Calculated properties

r2SCAN+rVV10 predicts that monolayer CuInP2Se6 in the CuInP2S6 structure (biaxial strain ε = +4%, optimized from a polar starting geometry, P↑) (remark: this method missed its lab check) has a z_cation − z_mid of 1.313 Å.